tetragonal La₃Cr₂N₆ (101) (space group I4/mmm), film thickness 11.2 Å
functional: PBEsol
nearest-neighbor distance averaged over all atoms: 2.030 angstrom
vertical distance between the film's topmost and bottommost nuclei: 10.79 angstrom
minimum nearest-neighbour distance: 1.672 angstrom

hexagonal NbIrCo (112̄0) (space group P6₃/mmc), film thickness 8.4 Å
functional: r2SCAN
nearest-neighbor distance averaged over all atoms: 2.458 angstrom
vertical distance between the film's topmost and bottommost nuclei: 6.343 angstrom
minimum nearest-neighbour distance: 2.352 angstrom

TiAg₂Al, (110) surface slab, around 8 angstroms thick, outermost titanium swapped out for niobium
functional: PBEsol
nearest-neighbor distance averaged over all atoms: 2.696 angstrom
thickness excluding van der Waals radii: 6.605 angstrom
nearest-neighbour separation between a substitutional atom and the host film: 2.767 angstrom

tetragonal Ba₂SeTe (110) (space group P4/mmm), film thickness 6.8 Å
functional: HSE06
nearest-neighbor distance averaged over all atoms: 3.293 angstrom
vertical distance between the film's topmost and bottommost nuclei: 3.663 angstrom
minimum nearest-neighbour distance: 3.154 angstrom

orthorhombic V₂Pt (001) (space group Fmmm), film thickness 11.7 Å
functional: r2SCAN
nearest-neighbor distance averaged over all atoms: 2.653 angstrom
vertical distance between the film's topmost and bottommost nuclei: 9.830 angstrom
minimum nearest-neighbour distance: 2.653 angstrom

TaAs2 (space group C2/m), (010) surface, 8.4 Å film
functional: r2SCAN
nearest-neighbor distance averaged over all atoms: 2.555 angstrom
vertical distance between the film's topmost and bottommost nuclei: 7.103 angstrom
minimum nearest-neighbour distance: 2.440 angstrom

CaLa₂Ir, (112̄0) surface slab, around 8 Å in thickness, indices relative to the ordered structure's axes, outermost Ca exchanged for Sr
functional: PBEsol
nearest-neighbor distance averaged over all atoms: 3.038 angstrom
thickness excluding van der Waals radii: 6.253 angstrom
nearest-neighbour separation between a substitutional atom and the host film: 4.019 angstrom

orthorhombic Au₅Ag₆Zn (001) (space group Immm), film thickness 6.0 Å
functional: r2SCAN
nearest-neighbor distance averaged over all atoms: 2.802 angstrom
vertical distance between the film's topmost and bottommost nuclei: 4.062 angstrom
minimum nearest-neighbour distance: 2.699 angstrom

MgHgZnTe3 (space group Cm), (010) surface, 8.9 Å film
functional: HSE06
nearest-neighbor distance averaged over all atoms: 2.675 angstrom
vertical distance between the film's topmost and bottommost nuclei: 7.304 angstrom
minimum nearest-neighbour distance: 2.597 angstrom

tetragonal LaCoBN (100) (space group P4/nmm), film thickness 12.9 Å
functional: r2SCAN
nearest-neighbor distance averaged over all atoms: 1.878 angstrom
vertical distance between the film's topmost and bottommost nuclei: 11.12 angstrom
minimum nearest-neighbour distance: 1.396 angstrom

rhombohedral YNi₂In (112̄0) (space group R3̄m), film thickness 6.6 Å
functional: r2SCAN
nearest-neighbor distance averaged over all atoms: 2.591 angstrom
vertical distance between the film's topmost and bottommost nuclei: 4.535 angstrom
minimum nearest-neighbour distance: 2.497 angstrom

monoclinic BaUTe₄ (110) (space group C2/m), film thickness 11.1 Å
functional: PBEsol
nearest-neighbor distance averaged over all atoms: 3.010 angstrom
vertical distance between the film's topmost and bottommost nuclei: 10.00 angstrom
minimum nearest-neighbour distance: 2.858 angstrom

trigonal TaCrN (101̄0) (space group P31m), film thickness 13.1 Å
functional: r2SCAN
remark: doubtful
nearest-neighbor distance averaged over all atoms: 2.003 angstrom
vertical distance between the film's topmost and bottommost nuclei: 11.89 angstrom
minimum nearest-neighbour distance: 1.899 angstrom

cubic HfIr₂Zn (110) (space group Fm3̄m), film thickness 8.8 Å
functional: r2SCAN
nearest-neighbor distance averaged over all atoms: 2.652 angstrom
vertical distance between the film's topmost and bottommost nuclei: 7.240 angstrom
minimum nearest-neighbour distance: 2.615 angstrom

InSn₃, (0001) surface slab, around 11 angstroms thick, outermost indium swapped out for aluminum
functional: PBEsol
nearest-neighbor distance averaged over all atoms: 3.157 angstrom
thickness excluding van der Waals radii: 8.228 angstrom
nearest-neighbour separation between a substitutional atom and the host film: 3.064 angstrom

Sc₂ZrIn, (100) surface slab, t_film ≈ 13 Å, surface ∥ parent {110}_tet, Ti replacing the outermost Sc
functional: PBEsol
nearest-neighbor distance averaged over all atoms: 2.968 angstrom
thickness excluding van der Waals radii: 10.89 angstrom
nearest-neighbour separation between a substitutional atom and the host film: 2.856 angstrom

rhombohedral PtPdAgB (112̄0) (space group R3m), film thickness 7.7 Å
functional: r2SCAN
nearest-neighbor distance averaged over all atoms: 2.236 angstrom
vertical distance between the film's topmost and bottommost nuclei: 6.251 angstrom
minimum nearest-neighbour distance: 2.003 angstrom

tetragonal LaRhAgGa₂ (100) (space group P4/nmm), film thickness 4.3 Å
functional: r2SCAN
nearest-neighbor distance averaged over all atoms: 2.576 angstrom
vertical distance between the film's topmost and bottommost nuclei: 3.049 angstrom
minimum nearest-neighbour distance: 2.510 angstrom

monoclinic PtPd₈Zn₂ (100) (space group C2/m), film thickness 13.4 Å
functional: r2SCAN
nearest-neighbor distance averaged over all atoms: 2.686 angstrom
vertical distance between the film's topmost and bottommost nuclei: 12.67 angstrom
minimum nearest-neighbour distance: 2.616 angstrom

half-Heusler ScPtSn (110), film thickness 9.0 Å
functional: r2SCAN
nearest-neighbor distance averaged over all atoms: 2.660 angstrom
vertical distance between the film's topmost and bottommost nuclei: 6.830 angstrom
minimum nearest-neighbour distance: 2.608 angstrom

monoclinic BaPdIn (010) (space group C2/m), film thickness 7.1 Å
functional: r2SCAN
nearest-neighbor distance averaged over all atoms: 2.815 angstrom
vertical distance between the film's topmost and bottommost nuclei: 5.026 angstrom
minimum nearest-neighbour distance: 2.642 angstrom

EuTiO₃Cl, (100) surface slab, around 9 angstroms thick, outermost oxygen swapped out for selenium
functional: PBEsol
nearest-neighbor distance averaged over all atoms: 2.130 angstrom
thickness excluding van der Waals radii: 11.13 angstrom
nearest-neighbour separation between a substitutional atom and the host film: 2.760 angstrom

tetragonal LaNiRuGe₂ (100) (space group I4̄m2), film thickness 12.2 Å
functional: r2SCAN
nearest-neighbor distance averaged over all atoms: 2.486 angstrom
vertical distance between the film's topmost and bottommost nuclei: 10.71 angstrom
minimum nearest-neighbour distance: 2.277 angstrom

orthorhombic Y₂Ni₂Sn (010) (space group Immm), film thickness 5.6 Å
functional: r2SCAN
nearest-neighbor distance averaged over all atoms: 2.576 angstrom
vertical distance between the film's topmost and bottommost nuclei: 4.859 angstrom
minimum nearest-neighbour distance: 2.197 angstrom

Li2UN2 (space group P-3m1), (11-20) surface, 5.2 Å film
functional: PBEsol
nearest-neighbor distance averaged over all atoms: 1.991 angstrom
vertical distance between the film's topmost and bottommost nuclei: 5.140 angstrom
minimum nearest-neighbour distance: 1.905 angstrom

tetragonal GdAg₂ (110) (space group I4/mmm), film thickness 13.0 Å
functional: PBEsol
nearest-neighbor distance averaged over all atoms: 2.926 angstrom
vertical distance between the film's topmost and bottommost nuclei: 10.67 angstrom
minimum nearest-neighbour distance: 2.869 angstrom

monoclinic TlGeF₂Br (space group P2₁/m), two-dimensional structure, 3L
functional: rVV10
nearest-neighbor distance averaged over all atoms: 2.247 angstrom
thickness excluding van der Waals radii: 19.55 angstrom
mean layer spacing: 7.061 angstrom

orthorhombic Li₂SiO₃ (110) (space group Cmc2₁), film thickness 14.0 Å
functional: r2SCAN
nearest-neighbor distance averaged over all atoms: 1.702 angstrom
vertical distance between the film's topmost and bottommost nuclei: 13.88 angstrom
minimum nearest-neighbour distance: 1.566 angstrom

hexagonal Zr₃PdAu₂Zn₃ (101̄0) (space group P6̄2m), film thickness 6.4 Å
functional: PBEsol
nearest-neighbor distance averaged over all atoms: 2.674 angstrom
vertical distance between the film's topmost and bottommost nuclei: 4.560 angstrom
minimum nearest-neighbour distance: 2.625 angstrom

rhombohedral MgHgS₂ (112̄0) (space group R3̄m), film thickness 7.9 Å
functional: HSE06
nearest-neighbor distance averaged over all atoms: 2.362 angstrom
vertical distance between the film's topmost and bottommost nuclei: 7.057 angstrom
minimum nearest-neighbour distance: 2.327 angstrom

monoclinic Ba₂MgB₂S₆ (100) (space group C2/m), film thickness 14.9 Å
functional: HSE06
nearest-neighbor distance averaged over all atoms: 2.131 angstrom
vertical distance between the film's topmost and bottommost nuclei: 14.82 angstrom
minimum nearest-neighbour distance: 1.768 angstrom

BeZnS2 (space group I-42d), (110) surface, 3.6 Å film
functional: HSE06
nearest-neighbor distance averaged over all atoms: 2.071 angstrom
vertical distance between the film's topmost and bottommost nuclei: 2.373 angstrom
minimum nearest-neighbour distance: 2.002 angstrom